First-principles data

When Sr2ZnSbP(021) surface [Cmc21] is calculated with r²SCAN+rVV10, the surface energy is 0.74 J/m².
We ran r²SCAN+rVV10 on Hg8In(13-3) surface [C2/m] (remark: perhaps lowered by a distortion) and found that its surface energy is 0.47 J/m².
We ran r2SCAN on CaPr2Sn2(211) surface [P4/mbm] and found that its surface energy is 0.93 J/m².
When Fe8Ga(210) surface [I4/mmm] is calculated with r2SCAN, the surface energy is 2.32 J/m².
When the (112) surface of K5ThF9 [Cmc21] is calculated with r²SCAN+rVV10, the surface energy is 0.49 J/m².
When K5Sb2P2(201) surface [C2/m] is calculated with r2SCAN (remark: perhaps lowered by a distortion), the surface energy is 0.28 J/m².
When CsPO2N2H4(001) surface [P43212] is calculated with r2SCAN, the surface energy is 0.17 J/m².
When the (151) surface of Hf2CuSi4 [Cmcm] is calculated with r2SCAN, the surface energy is 1.86 J/m².
We ran r2SCAN on SrCuScTe3(011) surface [Cmcm] and found that its surface energy is 0.35 J/m².
We ran r2SCAN on ordered BeGe0.5Si0.5P2(101) surface [I-4] and found that its surface energy is 1.22 J/m².
We ran r²SCAN+U on TiVO3(01-12) surface [R3c] (remark: may be polar) and found that its surface energy is 1.45 J/m².
We ran r²SCAN+rVV10 on SrPdIn6(101) surface [P4/mmm] (remark: perhaps lowered by a distortion) and found that its surface energy is 0.83 J/m².
When the (11-20) surface of 1T-GeTe2 [P-3m1] is calculated with r²SCAN+rVV10, the surface energy is 0.14 J/m².
We ran r2SCAN on the (010) surface of CaZnSiO4·H2O [Cc] and found that its surface energy is 0.70 J/m².
When LaAgO2(01-12) surface [R-3m] is calculated with r2SCAN, the surface energy is 0.57 J/m².
We ran r²SCAN+rVV10 on KCdAuSe2(241) surface [Cmme] and found that its surface energy is 0.41 J/m².
We ran r2SCAN on La3CS2(103) surface [Fddd] and found that its surface energy is 0.64 J/m².
We ran r²SCAN+rVV10 on SrIn2Bi2(10-11) surface [P63/mmc] and found that its surface energy is 0.61 J/m².
We ran r2SCAN on Ba4ZrO6(10-11) surface [R-3c] and found that its surface energy is 0.81 J/m².
When the (10-1) surface of TeSe4I [C2/m] is calculated with r²SCAN+rVV10, the surface energy is 0.20 J/m².
We ran r2SCAN on orthorhombic GdInO3(110) surface and found that its surface energy is 1.48 J/m².
We ran r2SCAN on Ba2GeP2(22-1) surface [P21/c] and found that its surface energy is 0.53 J/m².
We ran r2SCAN on Ba3ZrRu2O9(10-10) surface [P63/mmc] and found that its surface energy is 1.20 J/m².
When the (401) surface of Zr2ON2 [C2/m] is calculated with r²SCAN+rVV10, the surface energy is 1.62 J/m².
When Ti5O2(100) surface [C2/c] is calculated with r2SCAN, the surface energy is 2.08 J/m².
We ran r2SCAN on double perovskite Ba2YIrO6(311) surface and found that its surface energy is 1.40 J/m².
When CaSnN2(010) surface [Pna21] is calculated with r2SCAN (remark: may be polar), the surface energy is 1.34 J/m².
When melilite-type Ba2ZnGe2O7(101) surface is calculated with r2SCAN, the surface energy is 0.81 J/m².
We ran r2SCAN on Ca2LaFe2GaO8(11-1) surface [Pm] (remark: may be polar) and found that its surface energy is 1.34 J/m².
We ran r2SCAN on FeRh3Al4(111) surface [P4/mmm] and found that its surface energy is 2.26 J/m².
When Zn3SeS2(101) surface [Cc] is calculated with r²SCAN+rVV10, the surface energy is 0.64 J/m².
When the (112) surface of Er2PtAu [Pmc21] is calculated with r2SCAN, the surface energy is 1.28 J/m².